Computed values

methyl-functionalized amorphous SiO2 (model of SiOCH) with 2.8 Si-CH3/nm² and 1.4 OH/nm², reaction Mo(C6H6)2 → Mo(C6H6)* + C6H6, 1.45 nm² supercell; r2SCAN+rVV10 (remark: this method missed its lab check on barriers; a lower path may exist; from a constrained structure, not a true saddle; one patch of a glass that a learned potential made; the slab may have a lower form); activation barrier (from the adsorbed state) 1.48 eV
otherwise clean silicon (001) surface with 2×1 periodicity and a single germanium atom immediately below the reaction site, reaction H* + H* → H2(g) (recombinative desorption) at the two atoms of one dimer (Si-H and Si-H), 2.36 nm² surface cell; RPBE//r2SCAN+rVV10 (remark: r2SCAN+rVV10 missed its lab check on barriers); activation barrier 2.33 eV; reverse barrier (from the adsorbed products) 0.65 eV
Si(100)-(2×1), with one H on each dimer atom, etch step (*Si)2(*SiH)SiH + HF(g) + H2O(g) → (*Si)2(*SiH)SiF + H2(g) + H2O(g) (HF replacing H, with H2O as the proton's relay), 1.18 nm² cell; ωB97M-V//r2SCAN+rVV10 (remark: r2SCAN+rVV10 missed its lab check on barriers); activation barrier (from the adsorbed state) 1.37 eV; transition-state energy (relative to the separated reactants) 0.65 eV; reverse barrier (from the adsorbed products) 2.03 eV; overall barrier (largest rise from any state to a later one, desorption included) 1.37 eV
amorphous HfO2 surface with an F coverage of 6.7 nm⁻², ligand transfer F* + Al(C2H5)3 → C2H5* + AlF(C2H5)2, which hands C2H5 to a top Hf atom (originally bonded to 5 F and 1 O), 1.19 nm² surface cell; HSE06-D3(BJ)//r2SCAN+rVV10 (remark: r2SCAN+rVV10 missed its lab check on barriers; a higher saddle may lie on the way; a lower path may exist; one patch of a glass that a learned potential made; the barrier may be largely the molecule's release from another site; the surface is metastable, as it has a lower form); activation barrier (from the adsorbed state) 1.06 eV; transition-state energy (relative to the separated reactants) -0.65 eV; reverse barrier (from the adsorbed products) 1.19 eV; overall barrier (largest rise from any state to a later one, desorption included) 1.95 eV
β-Si3N4(0001) (NH2: 6.0/nm², NH: 6.0/nm²), reaction N-SiH3* + NH2 → N-SiH2* + NH3 (hydrogen abstraction by a radical; following N-H* + SiH3(NiPr2) → N-SiH3* + HNiPr2; the grafted Si is bonded to one NH of the surface), 1.50 nm² supercell; RPBE//r2SCAN+rVV10 (remark: not checked against measurements); activation barrier (from the adsorbed state) -0.02 eV; transition-state energy (relative to the separated reactants) 0.00 eV; reverse barrier (from the adsorbed products) 0.99 eV; overall barrier (largest rise from any state to a later one, desorption included) 0.02 eV
a-Al2O3 (7.2 OH/nm²), reaction PCl3 → PCl2* + Cl*, 1.11 nm² supercell; optB88-vdW//r2SCAN+rVV10 (remark: r2SCAN+rVV10 missed its lab check on barriers; a lower path may exist; includes a surface proton's move; one patch of a glass that a learned potential made; the slab has a lower form); activation barrier (from the adsorbed state) 0.98 eV